Computed values

Compound	Symmetry	Case	Functional	δIS (Sn, rel. to CaSnO3 or SnO2) [mm/s]	Quadrupolar splitting for Sn [mm/s]	Electric field gradient Vzz at Sn [×10²¹ V/m²]	Quadrupole asymmetry parameter for tin
Cu4GaSn	Cmcm, #63	119Sn Mössbauer parameters	r²SCAN	1.98	1.22	-14.7	0.15
C14H20BClFeOSn	P-1, #2	119Sn Mössbauer parameters	r2SCAN+rVV10	1.33	-3.67	44.3	0.05